Simulation summary

Compound; Case; Theory; Remark; Result
CNH2* → CNH* + H* on the Al-terminated Ni2Al3(10-11) surface; -; rev-vdW-DF2; -; "N-H distance in the transition state (breaking bond) 1.60 Å; magnitude of the transition state's imaginary frequency (rigid slab) 1331 cm-1; net Bader charge on the adsorbate in the transition state -2.99 e; zero-point correction to the forward barrier -0.25 eV"
CH2CCHNH* → CH2CCHN* + H* on Al/Cu-terminated θ-CuAl2(101); -; rev-vdW-DF2; -; "N-H distance in the transition state (breaking bond) 1.66 Å; magnitude of the transition state's imaginary frequency (rigid slab) 899 cm-1; net Bader charge on the adsorbate in the transition state -1.87 e; zero-point correction to the forward barrier -0.21 eV"
reaction Hf(NH3)CpCl3* → Hf(HCl)(NH2)CpCl2* on Hf/N-terminated HfN(100); -; rev-vdW-DF2; "the barrier may be far too high, as the path may not begin at the reactant's lowest pose; a reactant or product has no intact minimum; further bonds break past the saddle"; "N-H distance in the transition state (breaking bond) 1.11 Å; Cl-H distance in the transition state (forming bond) 1.85 Å; magnitude of the transition state's imaginary frequency (rigid slab) 54 cm-1; net Bader charge on the adsorbate in the transition state -0.77 e; zero-point correction to the forward barrier 0.04 eV"
surface reaction N2H4(ads) → NH2NH(ads) + H(ads) on Cp-covered Rh(111) (1.9 Cp nm⁻²); 1.57 nm² cell; rev-vdW-DF2; -; "N-H distance in the transition state (breaking bond) 1.53 Å; magnitude of the transition state's imaginary frequency (rigid slab) 847 cm-1; net Bader charge on the adsorbate in the transition state -0.06 e; zero-point correction to the forward barrier -0.22 eV"
N2H4(ads) → NH2NH(ads) + H(ads) on Mo(110) at a N(CH3)2 precoverage of 4.5 nm⁻²; 1.12 nm² cell; rev-vdW-DF2; the layer rearranges into a higher form than its reference, and a lower one may exist; "N-H distance in the transition state (breaking bond) 1.38 Å; magnitude of the transition state's imaginary frequency (rigid slab) 1301 cm-1; net Bader charge on the adsorbate in the transition state -0.43 e; zero-point correction to the forward barrier -0.19 eV"
reaction TaH(NH2)Cp2* → TaHCp2(NH)* + H* on N-terminated ε-TaN(10-11); -; rev-vdW-DF2; -; "N-H distance in the transition state (breaking bond) 1.35 Å; magnitude of the transition state's imaginary frequency (rigid slab) 1297 cm-1; net Bader charge on the adsorbate in the transition state -1.45 e; zero-point correction to the forward barrier -0.17 eV"